DFT results

amorphous InGaZnO4 of low density (4.75 g/cm³), Zn atom (neighbours O at 1.93, 1.98, 2.04 and 2.09 Å; nearest metal Ga at 2.99 Å; 2.55 Å from the defect) at interstitial H (charge +1; as a hydroxyl; nearest metals Zn at 2.4 Å, In at 2.5 Å, Zn at 2.6 Å, Ga at 3.3 Å and Ga at 3.7 Å)
functional: HSE06 on r2SCAN geometries
remark: such values missed their lab check; a learned potential made the glass
C_Q(⁶⁷Zn): -15.0 MHz
electric-field-gradient (EFG) asymmetry η: 0.31